Task: estimate the LDA result for the point defect P(Si) (site 5 of 5) in Sn₃Si₅ (#156) (20% P).
Answer: density of states within about 0.4 eV of the Fermi level 0.240 states/eV per atom

Q: What does PBEsol give for N substituting for C in Zr2AlC MAX phase (P63/mmc) (1 in 8)?
A: The density of states within about 0.4 eV of the Fermi level is 0.383 states/eV per atom.

Task: estimate the PBEsol result for the point defect v(Ge)⁰ (5-fold site) in LaTiGe₂ (#63) (32-atom cell).
Answer: density of states within about 0.4 eV of the Fermi level 0.771 states/eV per atom

Q: What does PBEsol give for the point defect v(Ca)⁰ in calcium diantimonide (CaSb₂) (#11) (24-atom cell)?
A: The density of states within about 0.4 eV of the Fermi level is 0.300 states/eV per atom.